[vdW-DF-C09] SrY2F8 (space group P4/mmm, no. 123): formation energy = -4.29 eV atom⁻¹